First-principles data

As measured, ZnS (F-43m) has a band gap of 3.6 eV (β, 0 K). PBEsol gives cubic ZnS a theoretical minimum direct band gap of 2.095 eV.